First-principles data

crystal	system	method	remark	result
β-silicon nitride	native N interstitial, charge -2, spin 1/2, about C1 symmetry, nucleus: N with 3 Si at 1.70 to 1.86 Å, 2.07 Å from the atom with the most spin	r²SCAN on HSE06 geometries	this charge is never the stable one; in a test radical the isotropic part was over 25% off the all-electron value	isotropic ¹⁴N hyperfine coupling a 21.2 MHz; axial ¹⁴N hyperfine coupling b (A∥ = a + 2b) 19.4 MHz
atomic F on the Si-terminated tetragonal WSi2(112) surface	1.2 F atoms/nm², most stable site	r²SCAN+rVV10 on rescaled rev-vdW-DF2 geometries	the same calculation in rev-vdW-DF2 missed its lab check on pure metals	adsorption energy (F taken from gaseous HF minus ½ H2, negative if exothermic) -2.01 eV
gaseous aluminium trichloride dimer (Al2Cl6)	Cl atom (bonded to 2 Al; one of 2 alike), isolated molecule	r²SCAN on r²SCAN+rVV10 geometries	-	Bader charge of Cl (ground state) -0.81 e; Bader charge of Cl (with the core hole, counting its charge) -0.03 e
gas-phase reaction HfCl3(acac) → HfCl3 + acac	acac: acetylacetonato	ωB97M-V//PBE0-D3(BJ)	not checked against measurements	bond dissociation enthalpy at 298 K 530.7 kJ/mol; Gibbs energy of reaction at 298 K and 1 bar 470 kJ/mol; Gibbs energy of reaction at 500 K and 1 bar 428 kJ/mol; Gibbs energy of reaction at 700 K and 1 bar 387 kJ/mol
Ge(100)-(2×1), with one H on each dimer atom	etch step (*Ge)GeF3 + HF(g) → *GeH + GeF4(g) (HF breaking the last Ge-Ge back bond; once the site has reacted with 2 HF), 1.28 nm² cell	HSE06-D3(BJ)//r²SCAN+rVV10	not checked against measurements	adsorption energy before reaction (negative if bound) -0.36 eV
low quartz (silicon dioxide)	Cr substituting for Si, charge -1, spin 3/2, about C2 symmetry, nucleus: Cr with 4 O at 1.83 to 1.85 Å, part of the defect and with the most spin	HSE06 hybrid DFT	-	net spin on the atom (in its Voronoi cell) 2.753 electrons; net s spin on the atom (in its PAW sphere) 0.025 electrons; net p spin on the atom (in its PAW sphere) 0.027 electrons; net d spin on the atom (in its PAW sphere) 2.710 electrons
bare (010) surface of NiSi (space group Pnma, b < a and b < c)	Cl atom (in Cl4Si2; bonded to Si; one of 2 alike) of reacted Si2Cl6 (split into Cl4Si2 (on Ni and Si) and 2 × Cl (on Si)), 0.89 nm⁻² coverage	RPBE ΔSCF on r²SCAN+rVV10 geometries	not checked against measurements; the thin slab distorts; the surface is metastable, as it has a lower form; other products may be lower	core-level Cl 2p3/2 binding-energy shift (relative to Cl bonded to Si in gaseous Si2Cl6, after adding the adsorbate-free surface's work function) -2.88 eV
surface reaction SiClF* → SiCl* + F* on the Si-terminated IrSi(011) surface (axes b < a < c)	-	r²SCAN+rVV10//rev-vdW-DF2	not checked against measurements	reaction energy (each species adsorbed separately) 0.09 eV